Computed values

Q: What does r2SCAN give for tetragonal BaCa$_{2}$YPt in #123?
A: The total spin mag. moment incl. SO coupling is 0.25 μB per formula unit.

Task: estimate the r²SCAN+rVV10 result for triclinic C$_{14}$H$_{15}$NO$_{2}$S in #2.
Answer: average volume per atom 9 A^3/atom

Q: What does r2SCAN give for the 119Sn Mössbauer resonance in hexagonal BaAlSn in #187?
A: The tin isomer shift referenced to SnO$_{2}$ or CaSnO$_{3}$ is 1.76 mm/s, the QS(Sn) is 0.39 mm/s, the zz component of the Sn electric-field-gradient tensor in its principal axis system is -4.67 ×10²¹ V/m² and the EFG asymmetry (Sn) is 0.00.

Task: estimate the r2SCAN result for orthorhombic La$_{2}$Cu$_{3}$Ag in #69.
Answer: number of 4d electrons per silver atom in filled states 9.7 and DOS-weighted average of E − E$_{F}$ over occupied Ag 4d states -5.54 eV

Task: estimate the r2SCAN result for tetragonal ZrNbIr$_{6}$ in #123.
Answer: elastic constant C$_{11}$ 595 GPa, elastic constant C$_{12}$ 121 GPa, elastic constant C$_{13}$ 220 GPa, elastic constant C$_{33}$ 509 GPa, elastic constant C$_{44}$ 244 GPa and elastic constant C$_{66}$ 143 GPa

Q: What does r2SCAN give for AgSnSe2 in P4/mmm?
A: The absorption cross section per particle volume (C$_{abs}$/V) for a small sphere immersed in water, 400 to 700 nm is 16 μm²/μm³ and the absorption cross section per particle volume (C$_{abs}$/V) for a small sphere immersed in water, 700 to 1350 nm is 11 μm²/μm³.

Q: What does r2SCAN give for KPdRhF6 in Imma?
A: The average volume per atom is 16 A^3/atom.

Q: What does r2SCAN give for LaYRuCu in F-43m?
A: The electronic DOS at the Fermi energy is 0.65 per eV per atom.

Q: What does r2SCAN give for orthorhombic VFeP in #62?
A: The electronic DOS at the Fermi energy is 0.24 per eV per atom.

Q: What does r2SCAN give for hexagonal BaSrPt$_{2}$ in #187?
A: The imaginary part of the dielectric constant due to interband transitions at 3 eV is 7.4 and the imaginary part of the dielectric constant due to interband transitions at 5 eV is 7.8.

Q: What does r²SCAN+rVV10 give for triclinic C$_{4}$H$_{10}$BaN$_{8}$O$_{6}$ in #2?
A: The elastic constant C$_{45}$ is -4.5 GPa, the elastic constant C$_{46}$ is 0.1 GPa and the elastic constant C$_{56}$ is -0.9 GPa.

Task: estimate the r2SCAN result for rhombohedral Mg$_{2}$GaVO$_{6}$ in #146.
Answer: E above hull 101 meV atom⁻¹, cohesion energy 5.38 eV per atom and crystallographic density D$_{x}$ 4.42 g/cm3